First-principles data

PbSn3S2Se2, nanosheet / WC (remark: doubtful: it includes the strain energy of another functional's geometry) / energy of mixing from Sn2SSe and Pb2SSe as such sheets: 6.701 meV/atom